Calculated properties

Task: estimate the DFT-PBE result for CrW<sub>2</sub>N<sub>3</sub> [P-6m2] (remark: not the ground state).
Answer: net magnetic moment 0.33 μB/atom

Q: What does DFT-PBEsol give for Cr<sub>2</sub>SeTe [Amm2] (-2.25% biaxial strain parallel to (100))?
A: The net magnetic moment is 0.00 μB/atom.

Task: estimate the DFT-PBE result for Cs2NaCrF6 [Fm-3m].
Answer: net magnetic moment 0.30 μB/atom

Task: estimate the rVV10 result for MnV [P-6m2].
Answer: net magnetic moment 0.72 μB/atom

Q: What does PW91 give for WTi3O8 [C222] (+1.5% biaxial strain in the (010) plane)?
A: The net magnetic moment is 0.10 μB/atom.

Q: What does DFT-PBE give for siderite (FeCO3) [R-3c] (on the lattice of MnCO3)?
A: The net magnetic moment is 0.00 μB/atom.

Q: What does DFT-PBEsol give for Ni<sub>3</sub>Pd<sub>2</sub>Co<sub>3</sub> [Pm] (+2% biaxial strain parallel to (001))?
A: The net magnetic moment is 1.04 μB/atom.

Task: estimate the optB86b-vdW result for Co<sub>3</sub>RhFe<sub>4</sub> [P4/mmm] (at a pressure of 3 GPa).
Answer: net magnetic moment 2.15 μB/atom